DFT results

Q: What does DFT-PBEsol give for the band of the torsion of OH bonded to Ga (mixed with the bend of OH bonded to two Zn; 2 modes per cell) on amorphous InGaZnO4 with 6.9 OH per nm² (1.2 nm² cell) (remark: not checked against measurements; one small patch, and a learned potential made the glass)?
A: The infrared intensity (per cell, field normal to the surface) is 6.0 km/mol.

Q: What does r2SCAN+rVV10 give for Mo(CO)6 adsorbed on a full inhibitor layer of (dimethylamino)trimethylsilane (bound by SiMe3(NMe2) + H* → SiC3H9* + C2H7N; 2.8 per nm²), less one molecule per cell, on amorphous SiO<sub>2</sub> with 4.1 OH per 100 Å² of surface (1.45 nm² supercell) (remark: one patch of a glass that a learned potential made; the slab has a lower form)?
A: The shortest distance from the molecule's C to an inhibitor's H is 2.68 Å, the height of the precursor's Mo above the undisturbed layer's top heavy atom is 1.0 Å and the net Bader charge of the adsorbed molecule is -0.03 e.